r²SCAN+rVV10 shifted to the HSE06 gap run on tetragonal Rb2AuHCl6 (space group I4/mmm) finished: zero-frequency electronic refractive index = 1.92, high-frequency dielectric constant ε_∞ = 3.69, refractive index at 589 nm = 2.04, Δn(λ → ∞) = 0.223, birefringence at 589 nm = 0.338, direct absorption edge (α = 1 μm⁻¹) = 2.84 eV
r²SCAN shifted to the HSE06 gap run on orthorhombic NaH2PO4·H2O (space group Pna2_1) finished: zero-frequency electronic refractive index = 1.48, high-frequency dielectric constant ε_∞ = 2.20, refractive index at 589 nm = 1.49, Δn(λ → ∞) = 0.038, birefringence at 589 nm = 0.039, Abbe number V_d = 86 [expt.: refractive index = 1.46; NaPO3(H2O)2 (triclinic): size of the birefringence = 0.009 (at 589 nm)]
r²SCAN shifted to the HSE06 gap run on trigonal Sr3MgSb2O9 (space group P-3m1) finished: zero-frequency electronic refractive index = 1.88, high-frequency dielectric constant ε_∞ = 3.53, refractive index at 589 nm = 1.91, Δn(λ → ∞) = 0.013, birefringence at 589 nm = 0.016, Abbe number V_d = 37
r²SCAN+rVV10 shifted to the HSE06 gap run on orthorhombic TaCl2F2 (space group Immm) finished: zero-frequency electronic refractive index = 1.97, high-frequency dielectric constant ε_∞ = 3.88, refractive index at 589 nm = 2.05, Δn(λ → ∞) = 0.471, birefringence at 589 nm = 0.590, Abbe number V_d = 16
r²SCAN shifted to the HSE06 gap run on monoclinic Cd3O2Cl2 (space group P2_1/c) finished: zero-frequency electronic refractive index = 1.98, high-frequency dielectric constant ε_∞ = 3.92, refractive index at 589 nm = 2.04, Δn(λ → ∞) = 0.046, birefringence at 589 nm = 0.037, Abbe number V_d = 19
r²SCAN shifted to the HSE06 gap run on hexagonal SrAgP (space group P6_3/mmc) finished: zero-frequency electronic refractive index = 3.22, high-frequency dielectric constant ε_∞ = 10.4, refractive index at 589 nm = 3.76, Δn(λ → ∞) = 0.534, birefringence at 589 nm = 0.562, direct absorption edge (α = 1 μm⁻¹) = 0.93 eV
r²SCAN+U shifted to the HSE06 gap run on monoclinic GdY3Fe4O12 (space group Pm) finished: zero-frequency electronic refractive index = 2.19, high-frequency dielectric constant ε_∞ = 4.78, refractive index at 589 nm = 2.27, Δn(λ → ∞) = 0.045, birefringence at 589 nm = 0.053, Abbe number V_d = 19
r²SCAN+rVV10 shifted to the HSE06 gap run on K2CeAu2Se4 (space group C2/m) finished: zero-frequency electronic refractive index = 2.85, high-frequency dielectric constant ε_∞ = 8.11, refractive index at 589 nm = 3.19, Δn(λ → ∞) = 0.423, birefringence at 589 nm = 0.545, direct absorption edge (α = 1 μm⁻¹) = 1.04 eV
r²SCAN shifted to the HSE06 gap run on rhombohedral CaAl2GeO6 (space group R-3) finished: zero-frequency electronic refractive index = 1.69, high-frequency dielectric constant ε_∞ = 2.86, refractive index at 589 nm = 1.71, Δn(λ → ∞) = 0.008, birefringence at 589 nm = 0.008, Abbe number V_d = 66
r²SCAN+rVV10 shifted to the HSE06 gap run on tetragonal C10H6Br4Cl2CoN2 (space group P-4b2) finished: zero-frequency electronic refractive index = 1.83, high-frequency dielectric constant ε_∞ = 3.37, refractive index at 589 nm = 1.87, Δn(λ → ∞) = 0.200, birefringence at 589 nm = 0.214, Abbe number V_d = 36
r²SCAN+rVV10 shifted to the HSE06 gap run on monoclinic NbOI2Br (space group C2) finished: zero-frequency electronic refractive index = 2.60, high-frequency dielectric constant ε_∞ = 6.75, refractive index at 589 nm = 3.32, Δn(λ → ∞) = 0.301, birefringence at 589 nm = 0.782, direct absorption edge (α = 1 μm⁻¹) = 1.95 eV
r²SCAN shifted to the HSE06 gap run on monoclinic LiRuF4 (space group P2_1/c) finished: zero-frequency electronic refractive index = 1.80, high-frequency dielectric constant ε_∞ = 3.24, refractive index at 589 nm = 1.91, Δn(λ → ∞) = 0.176, birefringence at 589 nm = 0.311, Abbe number V_d = 5.6
r²SCAN shifted to the HSE06 gap run on triclinic Cs3Pb2P7O21 (space group P-1) finished: zero-frequency electronic refractive index = 1.65, high-frequency dielectric constant ε_∞ = 2.72, refractive index at 589 nm = 1.67, Δn(λ → ∞) = 0.014, birefringence at 589 nm = 0.015, Abbe number V_d = 54
r²SCAN+U+rVV10 shifted to the HSE06 gap run on KMn2VCl8 (space group C2/m) finished: zero-frequency electronic refractive index = 1.81, high-frequency dielectric constant ε_∞ = 3.28, refractive index at 589 nm = 1.86, Δn(λ → ∞) = 0.037, birefringence at 589 nm = 0.055, direct absorption edge (α = 1 μm⁻¹) = 2.78 eV
r²SCAN shifted to the HSE06 gap run on trigonal Li2RaMg(PO4)2 (space group P-3) finished: zero-frequency electronic refractive index = 1.64, high-frequency dielectric constant ε_∞ = 2.68, refractive index at 589 nm = 1.65, Δn(λ → ∞) = 0.013, birefringence at 589 nm = 0.014, Abbe number V_d = 80
r²SCAN+rVV10 shifted to the HSE06 gap run on C16H20Cl2CuN4O10 (space group P-1) finished: zero-frequency electronic refractive index = 1.69, high-frequency dielectric constant ε_∞ = 2.85, refractive index at 589 nm = 1.71, Δn(λ → ∞) = 0.193, birefringence at 589 nm = 0.209, Abbe number V_d = 37
r²SCAN shifted to the HSE06 gap run on tetragonal CaAgF4 (space group I4_1/a) finished: zero-frequency electronic refractive index = 1.67, high-frequency dielectric constant ε_∞ = 2.80, refractive index at 589 nm = 1.74, Δn(λ → ∞) = 0.188, birefringence at 589 nm = 0.242, Abbe number V_d = 9.1
r²SCAN shifted to the HSE06 gap run on triclinic PuP4O12 (space group P-1) finished: zero-frequency electronic refractive index = 1.68, high-frequency dielectric constant ε_∞ = 2.83, refractive index at 589 nm = 1.71, Δn(λ → ∞) = 0.062, birefringence at 589 nm = 0.077, Abbe number V_d = 28
r²SCAN shifted to the HSE06 gap run on rhombohedral LiF3 (space group R-3m) finished: zero-frequency electronic refractive index = 1.88, high-frequency dielectric constant ε_∞ = 3.54, refractive index at 589 nm = 2.00, Δn(λ → ∞) = 1.351, birefringence at 589 nm = 1.579, direct absorption edge (α = 1 μm⁻¹) = 4.06 eV
r²SCAN+rVV10 shifted to the HSE06 gap run on cubic Cs2YGaI6 (space group Fm-3m) finished: zero-frequency electronic refractive index = 2.06, high-frequency dielectric constant ε_∞ = 4.23, refractive index at 589 nm = 2.17, Abbe number V_d = 12, direct absorption edge (α = 1 μm⁻¹) = 3.36 eV, calculated absorption onset energy minus bandgap = 0.14 eV
r²SCAN shifted to the HSE06 gap run on orthorhombic ZnO (space group Pnma) finished: zero-frequency electronic refractive index = 1.93, high-frequency dielectric constant ε_∞ = 3.72, refractive index at 589 nm = 2.02, Δn(λ → ∞) = 0.029, birefringence at 589 nm = 0.060, direct absorption edge (α = 1 μm⁻¹) = 2.60 eV [expt.: ZnO (wurtzite, P63mc): electronic permittivity = 3.72 (low temperature); ZnO (zincite, P63mc): refractive index = 2.013 (at 589 nm), size of the birefringence = 0.016 (at 589 nm, uniaxial positive)]
r²SCAN shifted to the HSE06 gap run on BaTi4N6 (space group Cmcm) finished: zero-frequency electronic refractive index = 3.47, high-frequency dielectric constant ε_∞ = 12.1, refractive index at 589 nm = 3.98, Δn(λ → ∞) = 0.181, birefringence at 589 nm = 0.499, direct absorption edge (α = 1 μm⁻¹) = 1.32 eV
r²SCAN+U shifted to the HSE06 gap run on rhombohedral LiMn3CrO8 (space group R3m) finished: zero-frequency electronic refractive index = 2.34, high-frequency dielectric constant ε_∞ = 5.47, refractive index at 589 nm = 2.50, Δn(λ → ∞) = 0.036, birefringence at 589 nm = 0.032, direct absorption edge (α = 1 μm⁻¹) = 2.60 eV
r²SCAN shifted to the HSE06 gap run on RbTl2F8 (space group C2/m) finished: zero-frequency electronic refractive index = 1.69, high-frequency dielectric constant ε_∞ = 2.84, refractive index at 589 nm = 1.73, Δn(λ → ∞) = 0.213, birefringence at 589 nm = 0.267, Abbe number V_d = 16